r²SCAN on r²SCAN+rVV10 geometries run on am-HfO2 with a surface OH concentration of 6.7 per nm², surface Hf atom (bonded to 6 O, and to F of the adsorbate; 3.1 Å below the adsorbate-free surface's top heavy atom) beside intact adsorbed CF2, adsorption density 0.84 nm⁻² (remark: one small patch, and a learned potential made the glass; partly dissociated, with a bond stretched by over 18%; at best metastable, as a reacted form is lower; a bond of the surface opens) finished: initial-state Bader charge of Hf (no core hole) = 2.65 e, Q_Bader of Hf (final state, incl. core-hole charge) = 2.80 e
DFT-r2SCAN run on zircon-type HfSiO4, La replacing Hf adjacent to B replacing Si, charge state 0 finished: Bader effective charge of an individual Hf atom at a distance of 5.1 Å from the defect center = 2.71 e
r²SCAN on r²SCAN+rVV10 geometries run on hydroxylated monoclinic ZrO2 (-111) facet with 4.5 μ-OH groups per nm², Hf atom (in C16H41HfN4; bonded to 4 N, and to O of the surface) of reacted Hf(NEt2)4 (turned into C16H41HfN4 (with H from the slab, on O)), adsorption density 0.56 nm⁻² (remark: other products may be lower) finished: initial-state Bader charge of Hf (no core hole) = 2.40 e, Q_Bader of Hf (final state, incl. core-hole charge) = 2.40 e, Bader electron gain ΔN of the adsorbate in response to core ionization (overestimates the transferred charge) = 0.14
DFT-r2SCAN run on an extra Hf atom in amorphous Ti35Al15N50, relaxed from the largest voids, mean over sites (remark: a learned potential made the glass) finished: Bader charge of Hf at the transition state of the easiest hop = 2.06 e, atomic volume of Hf from Bader analysis, saddle point of the easiest hop = 13.0 Å³, local magnetic moment of Hf at the transition state of the lowest-barrier jump = 0.1 μB, nearest-neighbor distance of Hf at the saddle point of the lowest-barrier hop = 2.08 Å